DFT results

At the r²SCAN+D3(BJ) level, the neutral point defect F(i) in NbW2ReSe8 (niobium tungsten rhenium selenide) (Imm2) (24-atom cell, from the pure elements) shows a ΔEf of -0.11 eV.